[VASP (HSE06, coarse mesh)] AlIn3Sb4 system at a strain level of −1 percent: radiative coefficient B = 1.28 10⁻¹⁰ cm³/s, log10 of the direct electron Auger coefficient Cn = -28.98 cm⁶/s, log10 of the direct hole Auger coefficient Cp = -28.81 cm⁶/s, height of the lowest X or L valley = 0.321 eV
[golden rule on k·p from HSE with spin-orbit coupling, exact exchange interpolated by composition] Ga3InAs4 at −1.2% strain: radiative coefficient B = 1.27 10⁻¹⁰ cm³/s
[golden rule on k·p from HSE with spin-orbit coupling, exact exchange interpolated by composition] InAs system at a strain level of −1.5 percent: radiative coefficient B = 0.674 10⁻¹⁰ cm³/s
[VASP (HSE06, coarse mesh)] In2AsP at +1% strain: radiative coefficient B = 0.611 10⁻¹⁰ cm³/s, log10 of the direct electron Auger coefficient Cn = -29.92 cm⁶/s, height of the lowest X or L valley = 0.984 eV
[VASP (mBJ)] GaSb: radiative coefficient B = 0.881 10⁻¹⁰ cm³/s, log10 of the direct electron Auger coefficient Cn = -30.16 cm⁶/s, height of the lowest X or L valley = 0.156 eV